Computed values

crystal  symmetry  case  theory  result
FePb  P6/mmm  120° spin structure  WC  N(E) within ~0.2 eV of EF 1.225 states/eV per atom; largest on-site spin moment 2.228 μB; energy relative to the FM-initialized state 218.3 meV per Fe atom
CrRh  Pmma  -  MS-B86bl  N(E) within ~0.2 eV of EF 1.010 states/eV per atom; average Fermi velocity 3.534 10⁵ m/s
In4P  P-3m1  -  PET-MAD-S 1.6 (machine-learned potential)  stiffness matrix element C44 5.09 GPa; VRH Poisson's ratio 0.395; polycrystalline longitudinal elastic wave velocity vl 2.976 km s⁻¹; S-wave velocity of the polycrystalline material 1.242 km s⁻¹; Debye temperature ΘD from the average sound velocity 142.2 K
CoCuSnTe4  Imma  -  DFT-PBEsol  atomic volume 25 Å³ per atom